Si vacancy with N in place of C beside it near the interface of SiO2 on the polar faces of 4H-SiC, in the 4H-SiC, 3.2 Å away from interface 1 with SiO2, Si face (0001)
functional: HISS
remark: one site in one model; a broken-symmetry spin state; the same calculation in HSE06 missed its lab check
ε(0/-1) − E_VBM, 4H-SiC: 1.83 eV